Computed values

formula, space group, case, functional, remark, result, measured
Zr₁₂ZnAl₃, Im-3m, (111) slab, r²SCAN, -, surface energy 1.80 J/m², -
Na₂SnS₃, C2/m, -, HSE, -, computed least direct gap 2.77 eV; computed band gap with spin-orbit coupling 2.61 eV, -
LiNi7Mo8O32, P2, neutral O vacancy, r²SCAN, -, change of the net moment by a vacancy 1.04 μB, -
TlLaMgTeO₆, P4/nmm, -, r²SCAN+rVV10, -, formation energy -2.29 eV per atom, -
Tl₁₅Sr₁₆AuBr₃₂Cl₁₆, P2, -, r²SCAN+rVV10, -, density 4.89 g/cm³; energy above competing phases 67 meV/atom; cohesive energy 3.66 eV/atom, -
Ru2TiGe, Fm-3m, -, HSE, -, computed least direct gap 0.91 eV; computed band gap with spin-orbit coupling 0.68 eV, -
Pd6SiAs, Pmc21, -, r²SCAN, -, formation energy -0.48 eV per atom, -
PtGe3O8, C2/m, (20-1) surface, GGA-PBEsol, -, surface energy 1.07 J/m², -
KCr₂Te₄, P2₁/m, -, r²SCAN+rVV10, -, density 4.93 g/cm³; energy above competing phases -5 meV/atom; cohesive energy 3.27 eV/atom; states at Fermi level 0.22 per eV per atom, -
CsHgCl₃, P3₂, -, r²SCAN+rVV10, -, bulk modulus 18 GPa, -
rock-salt MgSe, -, -, G0W0 with spin-orbit coupling, -, computed band gap 3.42 eV, "MgSe (zinc blende, F-43m): band gap = 4.05 eV (300 K)"
Pb₂InTe₂Br, P2₁/m, (100) slab, r²SCAN+rVV10, -, ionization energy 5.10 eV, -
CsRbGdLuO₄, Pmma, (100) slab, r²SCAN+rVV10, may be polar, surface energy 1.92 J/m², -
KCuO, I4/mmm, -, HSE, -, magnetic moment 0.00 μB per atom, -
Nb₄SiC₂, Cmcm, -, r²SCAN, -, shear modulus 120 GPa; Young's modulus 308 GPa, -
ZnGa₆ON₆, P6₃, -, r²SCAN, -, magnetic moment 0.00 μB per atom, -